DFT results

According to PBEsol, interstitial N at the coincidence interface of Al3Sc(111) with N-terminated TiN(111) (interfacial solute density of one atom per 0.87 nm², 1:4 surface cells in coincidence at 0°, TiN side strained by -3.4% and -3.4%) (remark: the same calculation in r2SCAN missed its lab check; an idealized interface, with no sites tried inside the TiN; the conductor would break within itself first) has a Rice-Wang change in the work of separation per solute atom (negative if embrittling) (solute on the TiN fracture surface) of 0.49 eV.
According to RPBE, Co at the coincidence interface of Ru(0001) with Ta-terminated WC-type TaN(0001) (one solute atom per 1.01 nm², matched at 16:13 surface cells, rotated by 13.9°, TaN strained by 2.2% and 2.2%) (remark: the same calculation in r2SCAN missed its lab check; an idealized interface, with no sites tried inside the TaN; the conductor would break within itself first) has a Rice-Wang change in the work of separation per solute atom (negative if embrittling) (solute on the Ru fracture surface) of 0.26 eV.
At the RPBE level, Co at the Σ5 symmetric tilt grain boundary on the (210) plane with [001] tilt axis in fcc Rh (one solute per 0.81 nm² of boundary area) (remark: only its sign in r2SCAN was checked against measurements) shows a Rice-Wang change in the work of separation per solute atom (negative if embrittling) (solute left where the cleavage finds it) of 0.24 eV.
At the PBEsol level, interstitial H at the coincidence interface of B20 CoSi(001) with Ti(0001) (one solute atom per 1.15 nm², matched at 6:15 surface cells, rotated by 0°, Ti strained by 3.4% and -0.5%) (remark: the same calculation in r2SCAN missed its lab check; an idealized interface, with no sites tried inside the Ti; the partner has distorted; the interface was relaxed in a higher electronic state; the conductor would break within itself first) shows a Rice-Wang change in the work of separation per solute atom (negative if embrittling) (solute on the CoSi fracture surface) of 0.51 eV.
According to PBEsol, carbon incorporated interstitially at the coincidence phase boundary between Si-terminated, (111)-oriented CoSi2 and (0001)-oriented titanium (1 solute per 0.86 nm², 7:12 surface unit cell match, twist angle 10.9°, Ti strain -2.2% and -2.2%) (remark: the same calculation in r2SCAN missed its lab check; an idealized interface, with no sites tried inside the Ti; the partner has distorted; the fracture surfaces are metastable; the interface was relaxed in a higher electronic state; the conductor would break within itself first) has a Rice-Wang change in the work of separation per solute atom (negative if embrittling) (solute on the CoSi2 fracture surface) of 3.72 eV.
At the RPBE level, B at the Σ3 (111)[1-10] symmetric tilt grain boundary of bcc Mo (one solute per 0.69 nm² of boundary area) (remark: only its sign in r2SCAN was checked against measurements) shows a Rice-Wang change in the work of separation per solute atom (negative if embrittling) (solute left where the cleavage finds it) of 0.92 eV.
According to PBEsol, O at the Mo(001)/TiN(001) coincidence interface (interfacial solute density of one atom per 0.79 nm², 8:9 surface cells in coincidence at 45°, TiN side strained by -0.7% and -0.7%) (remark: the same calculation in r2SCAN missed its lab check; an idealized interface, with no sites tried inside the TiN) has a Rice-Wang change in the work of separation per solute atom (negative if embrittling) (solute on the Mo fracture surface) of -1.79 eV.
At the r2SCAN level, S segregant at the Σ11 (113)[1-10] STGB in fcc Cu (one solute per 0.85 nm² of boundary area) (remark: only its sign was checked against measurements) shows a Rice-Wang change in the work of separation per solute atom (negative if embrittling) (solute left where the cleavage finds it) of -1.80 eV and a change in the work of separation per area (solute left where the cleavage finds it) of -0.34 J/m².